Simulation summary

Formula; Space group; Functional; Result
Eu2Pt2In; #15; DFT (r2SCAN); "mean Bader effective charge Q_B of Eu 1.31 e; mean Bader effective charge Q_B of Pt -1.30 e; mean Bader effective charge Q_B of In -0.02 e"
C14H8Cl4N2OS; #2; r2SCAN+rVV10; "mean Bader effective charge Q_B of C 0.21 e; mean Bader effective charge Q_B of H 0.08 e; mean Bader effective charge Q_B of O -1.16 e; mean Bader effective charge Q_B of N -1.35 e; mean Bader effective charge Q_B of S 1.28 e; mean Bader effective charge Q_B of Cl -0.24 e"
K2NaInBr6; #14; r2SCAN+rVV10; "mean Bader effective charge Q_B of K 0.86 e; mean Bader effective charge Q_B of Na 0.87 e; mean Bader effective charge Q_B of In 1.55 e; mean Bader effective charge Q_B of Br -0.69 e"
SrCuBi2; P4/nmm; r2SCAN+rVV10; "mean Bader effective charge Q_B of Sr 1.36 e; mean Bader effective charge Q_B of Cu -0.15 e; mean Bader effective charge Q_B of Bi -0.60 e"
RbMnThS3; #63; r2SCAN+rVV10; "mean Bader effective charge Q_B of Rb 0.83 e; mean Bader effective charge Q_B of Mn 0.92 e; mean Bader effective charge Q_B of Th 2.19 e; mean Bader effective charge Q_B of S -1.31 e"
CePu2O4; #227; r2SCAN+U; "mean Bader effective charge Q_B of Ce 1.84 e; mean Bader effective charge Q_B of Pu 1.91 e; mean Bader effective charge Q_B of O -1.42 e"
La3In3AlGe2; P-62m; DFT (r2SCAN); "mean Bader effective charge Q_B of La 1.31 e; mean Bader effective charge Q_B of In -0.43 e; mean Bader effective charge Q_B of Al 0.01 e; mean Bader effective charge Q_B of Ge -1.32 e"
YAuGa; #12; DFT (r2SCAN); "mean Bader effective charge Q_B of Y 1.76 e; mean Bader effective charge Q_B of Au -1.45 e; mean Bader effective charge Q_B of Ga -0.31 e"
MgScCrS4; #74; DFT (r2SCAN); "mean Bader effective charge Q_B of Mg 1.68 e; mean Bader effective charge Q_B of Sc 1.89 e; mean Bader effective charge Q_B of Cr 1.45 e; mean Bader effective charge Q_B of S -1.26 e"
CsLi2AcBi2; #164; r2SCAN+rVV10; "mean Bader effective charge Q_B of Cs 0.67 e; mean Bader effective charge Q_B of Li 0.86 e; mean Bader effective charge Q_B of Ac 1.68 e; mean Bader effective charge Q_B of Bi -2.03 e"
Ti4FeCo5; P4/mmm; DFT (r2SCAN); "mean Bader effective charge Q_B of Ti 1.33 e; mean Bader effective charge Q_B of Fe 0.20 e; mean Bader effective charge Q_B of Co -1.10 e"
Bi2Sn4Se7; #12; r2SCAN+rVV10; "mean Bader effective charge Q_B of Bi 1.09 e; mean Bader effective charge Q_B of Sn 0.93 e; mean Bader effective charge Q_B of Se -0.84 e"
Ag8Al2Sn; #12; DFT (r2SCAN); "mean Bader effective charge Q_B of Ag -0.29 e; mean Bader effective charge Q_B of Al 1.04 e; mean Bader effective charge Q_B of Sn 0.26 e"
Cs2KLaF6; P21/c; DFT (r2SCAN); "mean Bader effective charge Q_B of Cs 0.92 e; mean Bader effective charge Q_B of K 0.89 e; mean Bader effective charge Q_B of La 2.30 e; mean Bader effective charge Q_B of F -0.84 e"
C13H17N3OS; P-1; r2SCAN+rVV10; "mean Bader effective charge Q_B of C 0.29 e; mean Bader effective charge Q_B of H 0.04 e; mean Bader effective charge Q_B of O -1.12 e; mean Bader effective charge Q_B of N -1.21 e; mean Bader effective charge Q_B of S 0.18 e"
LiYO2; Pnma; DFT (r2SCAN); "mean Bader effective charge Q_B of Li 0.88 e; mean Bader effective charge Q_B of Y 2.19 e; mean Bader effective charge Q_B of O -1.54 e"
ZrRuAs; #62; DFT (r2SCAN); "mean Bader effective charge Q_B of Zr 1.58 e; mean Bader effective charge Q_B of Ru -0.68 e; mean Bader effective charge Q_B of As -0.90 e"
CaNi2GeN; #63; DFT (r2SCAN); "mean Bader effective charge Q_B of Ca 1.44 e; mean Bader effective charge Q_B of Ni 0.06 e; mean Bader effective charge Q_B of Ge -0.18 e; mean Bader effective charge Q_B of N -1.39 e"
NiPd2; #12; DFT (r2SCAN); "mean Bader effective charge Q_B of Ni 0.35 e; mean Bader effective charge Q_B of Pd -0.17 e"
Na2Cu2(P2O7)F2; #15; r2SCAN+U; "mean Bader effective charge Q_B of Na 0.91 e; mean Bader effective charge Q_B of Cu 1.34 e; mean Bader effective charge Q_B of P 3.87 e; mean Bader effective charge Q_B of O -1.52 e; mean Bader effective charge Q_B of F -0.79 e"
Ba2RhZn; #160; r2SCAN+rVV10; "mean Bader effective charge Q_B of Ba 0.80 e; mean Bader effective charge Q_B of Rh -1.32 e; mean Bader effective charge Q_B of Zn -0.25 e"
LaInAs; #129; r2SCAN+rVV10; "mean Bader effective charge Q_B of La 1.61 e; mean Bader effective charge Q_B of In -0.08 e; mean Bader effective charge Q_B of As -1.53 e"
ZnGa4; #114; DFT (r2SCAN); "mean Bader effective charge Q_B of Zn 0.02 e; mean Bader effective charge Q_B of Ga -0.01 e"
Pt2SnSb; #187; DFT (r2SCAN); "mean Bader effective charge Q_B of Pt -0.81 e; mean Bader effective charge Q_B of Sn 0.95 e; mean Bader effective charge Q_B of Sb 0.68 e"